Simulation summary

r2SCAN with HSE06 band edges gives Zr_Ga in beta-gallium sesquioxide (4i lattice site bonded to 6 O, mean bond length 2.00 Å, best-case growth environment, elemental-referenced chemical potentials of -4.51 eV (Zr) and -0.17 eV (Ga)) (remark: not checked against measurements) a defect formation energy of the +1 charge state for EF at the valence band edge of -2.56 eV and an E_form (EF at midgap) of -0.46 eV.
RPBE-D3//r2SCAN+rVV10 predicts that trisilylamine adsorbed on bare monoclinic ZrO2(-111) (intact molecule, surface coverage 0.75 nm^-2) (remark: not checked against measurements; at best metastable, as a reacted form is lower in r2SCAN+rVV10) has an E_ads (negative for stable adsorption) of -1.14 eV.
RPA+rSE@PBEsol//r2SCAN+rVV10 gives H2O on fluorinated wurtzite ZnO(10-10), surface F density 11.9 × 10¹⁴ cm⁻² (intact molecule, surface coverage 0.75 nm^-2) (remark: not checked against measurements; the surface is metastable, as it has a lower form) an E_ads (negative for stable adsorption) of -0.76 eV.
rev-vdW-DF2 predicts that splitting of SiHN(CH3)2* into co-products N(CH3)2* and SiH* on the (111) face of molybdenum (remark: not checked against measurements) has a reaction energy for separately adsorbed reactants and products of -0.20 eV.